Computed values

- ML GeS (structure type: SnS), -2% equibiaxial strain, relaxation seeded with a polar structure: LDA (remark: not checked against measurements) in-plane lattice constant along armchair 3.885 Å, lattice constant along the zigzag direction 3.641 Å, thickness between the outermost atomic planes 2.41 Å, off-centre shift of the cations in the armchair direction 0.262 Å, in-plane component of the 2D polarization 340 pC/m, effective charge from the dipole moment per metal atom divided by its polar displacement 5.7 e
- a-SiO2 (4.1 OH/nm²), reaction O-H* + Ru(C6H6)(chd) → O-Ru(chd)(C6H6·H)* (Ru(C6H6)(chd) = (benzene)(1,3-cyclohexadiene)ruthenium), 1.45 nm² supercell: optB88-vdW//r²SCAN+rVV10 (remark: r2SCAN+rVV10 missed its lab check on barriers; a lower path may exist; one patch of a glass that a learned potential made; the slab has a lower form) barrier height measured from the adsorbed state 1.83 eV, ΔETS (vs. separated reactants) 0.55 eV
- CH3C(CH3)O adsorbed on the Si/Ti-terminated Ti5Si3(0001) surface: r²SCAN+rVV10//rev-vdW-DF2 (remark: the same calculation in rev-vdW-DF2 missed its lab check on binding energies; run without spin, with rev-vdW-DF2's change with spin added; the program warned about an electronic state) adsorption Gibbs free energy ΔG_ads(T, p) at T = 200 °C and p = 10 Pa, harmonic approximation -1.50 eV, adsorption Gibbs free energy ΔG_ads(T, p) at T = 300 °C and p = 10 Pa, harmonic approximation -1.22 eV, adsorption Gibbs free energy ΔG_ads(T, p) at T = 400 °C and p = 10 Pa, harmonic approximation -0.94 eV
- antipolar orthorhombic (Pbca) Hf0.5Zr0.5O2 doped with 6.25 cat.% Ti, -1% biaxial strain relative to the polar phase's (001) plane, lowest-energy orientation for this phase, one Hf15Zr15Ti2O64 SQS cell: HSE06 on r²SCAN+rVV10 geometries (remark: not checked against measurements) calculated band gap (counting any defect levels) 4.70 eV
- OH-terminated α-Al2O3(0001) with 15.3 bridging OH nm⁻², band of the O-H stretch of OH bonded to two Al (the lower in wavenumber of 2 such; 4 modes per cell) at the reacting site before the step O-H* + MoOCl4 → O-MoOCl3* + HCl, cell area 1.4 nm²: r²SCAN+rVV10 (remark: such values missed their lab check in r2SCAN+rVV10) intensity-weighted ⟨ν̃_harm⟩ 3806 cm⁻¹, band position with Morse anharmonic correction 3619 cm⁻¹, harmonic frequency of the deuterated isotopologue (D replacing H) 2769 cm⁻¹
- amorphous InGaZnO4 quenched at 3 K/ps, In atom (neighbours O at 2.14, 2.15, 2.18, 2.22, 2.31 and 2.52 Å; nearest metal Zn at 3.03 Å; 2.76 Å from the defect) at interstitial H (charge 0; as H on metal; nearest metals In at 2.0 Å, Ga at 2.1 Å, Ga at 2.7 Å, Ga at 2.7 Å and In at 2.8 Å): r2SCAN (remark: a learned potential made the glass; the structure isn't a minimum in HSE06; this method's Ga and In couplings were 30 to 70% too small in two measured radicals; the isotropic part lacks core polarization; this form is never the stable one in HSE06) A_iso(¹¹⁵In) -39.3 MHz, smallest-magnitude eigenvalue of the In-115 hyperfine matrix -38.3 MHz, intermediate-magnitude principal value of the ¹¹⁵In hyperfine tensor -39.1 MHz, largest-magnitude principal value of the ¹¹⁵In hyperfine tensor -40.5 MHz
- w-ZnO with a 180° domain wall on (21-30), kinked IDB*, kink spacing 2½ cells, migrating by kink motion, +3% biaxial strain perpendicular to the polar axis: r²SCAN+rVV10 average zinc bond length within a domain 1.988 Å, mean bond distance around Zn atoms at the domain wall 1.991 Å, average Zn bond length at the saddle point of domain-wall motion 1.998 Å
- β-Si3N4 (0001) with surface densities of 6.0 nm⁻² for NH2 and 6.0 nm⁻² for NH, Cl atom (in AlCl2H5HfN3; bonded to Al; accepting 2 H bonds from N) of the adsorbed product of the step Hf-N-H* + AlCl3 → Hf-N-AlCl2* + HCl (earlier: HfCl4 binds at N-H and loses Cl as HCl, then NH3 replaces the grafted group's Cl with NH2, releasing HCl (three times)), adsorption density 0.67 nm⁻²: r²SCAN+rVV10 (remark: the product may have lower forms) Cl–Al bond length 2.20 Å, smallest hydrogen–acceptor separation in hydrogen bonds donated to this atom by nitrogen 2.46 Å, height z (z = 0 at the top heavy atom of the adsorbate-free surface) 2.7 Å
- O at an interstitial site in amorphous In-Ga oxide (In:Ga = 1:2 at. ratio), site that at defect charge 0 hosts a peroxo group, with two O–Ga bonds of 1.88 and 2.12 Å from one O and two of 2.00 and 2.01 Å from the other: HSE06 (relaxed in HSE06) (remark: a learned potential made the glass; not checked against measurements, and a related check on crystals missed; one site in one model; includes a lasting rearrangement of the glass) U_eff -0.03 eV
- c-Si, Fe_i–B_Si, charge 0, C3v symmetry, local vibrational mode: the highest of 2 found about its light atoms: r2SCAN (remark: further local modes may be missing) fraction of the mode's kinetic energy localized on the defect's B atom 0.85, mode KE fraction on one Si (2.08 Å from defect B) 0.11, angle between ⟨111⟩ and the displacement of the defect B atom 1 deg
- dissociation of aqueous [As(OH)3] into H⁺ and [AsO(OH)2]⁻: r²SCAN-D4/SMD//B3LYP-D4 with 12 explicit outer waters (remark: the same calculation in ωB97M-V/SMD missed its lab check; the method's mean absolute error on like measurements is 2.6 log units; a structure keeps a stray imaginary mode) −log₁₀ Ka (T = 25 °C) 7.0
- single copper adatom on W(110) whose surface layer is a quarter Si: r²SCAN+rVV10 (remark: not checked against measurements; the added element's arrangement is assumed) lowest-barrier direction's hop activation energy 0.455 eV, Ea (exchange mechanism, adatom with surface atom) 0.535 eV